Simulation summary

- delafossite AgAlO2 [R-3m, rhombohedral], ε_biax = -1% in the (0001) plane: r²SCAN out-of-plane strain ε_⊥ for the (0001) orientation 0.264 %
- AgCuGa2O4 [P-6m2, hexagonal], ε_biax = -2.4% in the (0001) plane: HSE out-of-plane strain ε_⊥ for the (0001) orientation 0.886 %
- In3AlSe6 [R3, rhombohedral], ε_biax = +1.5% in the (0001) plane: r²SCAN out-of-plane strain ε_⊥ for the (0001) orientation -1.167 %
- GaAl3BP5 [R3m], +1% biaxial strain in the (0001) plane: r²SCAN out-of-plane strain ε_⊥ for the (0001) orientation -0.446 %
- NaBC [P6_3/mmc, hexagonal], ε_biax = -1.5% in the (0001) plane: r²SCAN out-of-plane strain ε_⊥ for the (0001) orientation 0.065 %
- Ba2ScBiO6 [R-3, rhombohedral], ε_biax = -1% in the (0001) plane: GGA-PBEsol out-of-plane strain ε_⊥ for the (0001) orientation 0.719 %
- Ru2NiAl3 [P-3m1], +1.5% biaxial strain in the (0001) plane: r²SCAN out-of-plane strain ε_⊥ for the (0001) orientation -0.792 %
- Zr2SnPtSe8 [P3m1, trigonal], ε_biax = +3% in the (0001) plane: r2SCAN+D3(BJ) out-of-plane strain ε_⊥ for the (0001) orientation -2.631 %